Simulation summary

InAl2NAs2 (010) surface (space group Cm), 7.5-Å-thick slab by HSE06 hybrid DFT → theoretical smallest direct gap 1.819 eV
NbW3Co4Ge4 (space group Pm) by rMS-RPBEl → density of states within about 0.4 eV of the Fermi level 0.656 states/eV per atom
LaNiGeN (100) surface (space group P4/nmm), 3.8-Å-thick slab by DFT-LDA → work function 3.24 eV
Po2Bi2Se (space group R-3m), neutral selenium-on-bismuth antisite (SeBi), 35-atom simulation cell, with respect to the elemental phases by r2SCAN+D4 (remark: doubtful: it includes the strain energy of another functional's geometry) → formation energy 1.51 eV
Ti5CrC2N4 (space group P1), neutral missing titanium atom (VTi) (site 1 of 5), 24-atom simulation cell, with respect to the elemental phases by GGA-PBEsol → formation energy 5.60 eV
BiGaO3 (010) surface (space group Pmc2_1), 11.8-Å-thick slab by HISS → electron affinity 3.54 eV
La6As3TeSe2 (space group P-1) by DFT-LDA → density of states within about 0.4 eV of the Fermi level 0.370 states/eV per atom
Cd4Hg2S5Se (space group P3m1), substitutional aluminum impurity at the mercury site (AlHg) (next to 1 S and 3 Se), site fraction 1/6 by vdW-DF-cx (remark: doubtful: it includes the strain energy of another functional's geometry) → substitution energy -1.44 eV
ferropseudobrookite (ferrous dititanate), substitutional phosphorus impurity at the oxygen site (PO) (next to 1 Fe and 3 Ti), site fraction 1/30 by r2SCAN meta-GGA → net spin moment of the cell 25 μB, largest spin moment on one atom 3.710 μB
CaZn2GaSi, (100) film, roughly 8 angstroms thick, using the ordered phase's crystallographic axes, outermost calcium atoms replaced by barium by optB88-vdW → work function 3.05 eV
Sc4IrCo2 (space group R-3m) by r2SCAN meta-GGA → volume 17.3 Å³ per atom
body-centered cubic strontium (111) surface, 13.5-Å-thick slab by r2SCAN meta-GGA → density of states within about 0.2 eV of the Fermi level 1.541 states/eV per atom
Ta5Au (space group Cmmm), (100) surface, 5.1 Å film by GGA-PBEsol → density of states within about 0.2 eV of the Fermi level 1.096 states/eV per atom
SnCSi6 (space group I2_12_12_1) by PET-MAD-S 1.6 (machine-learned potential) → shear modulus (Hill average) 60.58 GPa, Young's modulus (Hill average) 149.2 GPa, highest zone-centre vibration of the computed cell 639.6 cm⁻¹, Poisson's ratio (Hill average) 0.232, longitudinal speed of sound in a polycrystal 7.164 km/s, transverse speed of sound in a polycrystal 4.233 km/s
Y2TeSe (space group P4mm), neutral Se-on-Te antisite, 32-atom cell by r2SCAN meta-GGA → density of states within about 0.4 eV of the Fermi level 0.490 states/eV per atom
Rb3NaAu2BiSb (space group Pm) by PET-OMat-S+D3(BJ) (machine-learned potential) → volume 34.3 Å³ per atom